First-principles data

a (0001)-oriented Ti2PdC surface (P6_3/mmc) (Ti-terminated, with C beneath and, on the other side, Pd-terminated, with Ti beneath) was studied in r²SCAN, where its γ_avg equals 1.76 J m-2 and its directionally averaged mean tensile surface stress f equals 1.0 N/m.